First-principles data

rhombohedral Zr2VMo2 in R-3m, #166, at the lattice parameters of Ti2VMo2
functional: HSE06 hybrid DFT
lowest zone-centre optic mode frequency (negative when imaginary): 177.1 cm-1

triclinic Cs3RbAs4H4 in P1, #1, P = 2 GPa
functional: MACE-MPA-0+D3(BJ) (machine-learned potential)
lowest zone-centre optic mode frequency (negative when imaginary): 42.79 cm-1

cubic Cu3As in Pm-3m, #221
functional: DFT-LDA
lowest zone-centre optic mode frequency (negative when imaginary): -111.5 cm-1

hexagonal FeB2 in P63/mmc, #194
functional: DFT (PBEsol)
lowest zone-centre optic mode frequency (negative when imaginary): 272.6 cm-1